HfZr$_{2}$O$_{6}$ [C2], uniaxial [100] strain of -1.2% by PBE => mean electron mass 0.64 electron masses
Cd4SSeTe2 [Pm] by MACE-MPA-0 (machine-learned potential) => shear modulus (Hill average) 13.67 GPa, Young's modulus (Hill average) 36.64 GPa, Poisson's ratio (Hill average) 0.341, longitudinal speed of sound in a polycrystal 3.274 km/s, transverse speed of sound in a polycrystal 1.610 km/s, elastic Debye temperature 169.3 K
NbMo$_{3}$ [P4/mmm] by SevenNet-0 (machine-learned potential) => bulk modulus 239 GPa
gamma-zirconium monohydride, pressure: 3 GPa by PBE => lowest optical phonon at the zone centre (negative if imaginary) 144.7 cm⁻¹
Sc$_{2}$AlAs$_{3}$ [P-6m2] by SevenNet-l3i5 (machine-learned potential) => volume 20.4 Å³ per atom
Ba2CaReS6 [I4/m], -2% uniaxial strain along [001] by PET-OMAD-S (machine-learned potential) => volume 23.8 Å³ per atom
ReSTe [R3m], +2% biaxial strain in the (0001) plane by r2SCAN+D3(BJ) => computed band gap 0.00 eV
FeNi$_{9}$ [P-6m2] by PET-OMat-S (machine-learned potential) => energy of formation 0.01 eV per atom